First-principles data

formula & case & theory & remark & ΔW_sep per solute atom (Rice-Wang), solute at the most stable site of either fracture surface, negative for embrittlement [eV] \\
\hline
Ga at the Σ13 (510)[001] symmetric tilt grain boundary in bcc Mo & one solute atom per 0.76 nm² & RPBE & only its sign in r2SCAN was checked against measurements & -1.17 \\